formula; system; theory; remark; base-10 logarithm of the forward reaction rate constant in s⁻¹ at 200 °C; base-10 logarithm of the forward reaction rate constant in s⁻¹ at 300 °C; base-10 logarithm of the forward reaction rate constant in s⁻¹ at 400 °C; log10 of the unblocked reaction probability per gas-surface encounter at 300 °C (no blocking by the layer)
loss of one H atom from adsorbed Rh(CH2CHCH2)(CO)2 to the Rh(111) surface, leaving Rh(CH2CHCH)(CO)2* and H*, at a NH precoverage of 6.0 per nm²; 1.01 nm² cell; harmonic transition-state theory on RPBE//rev-vdW-DF2; "the layer rearranges into a higher form than its reference, and a lower one may exist; may be too fast, as any rise to the separated fragments isn't counted"; 1.2; 3.3; 4.7; -11.8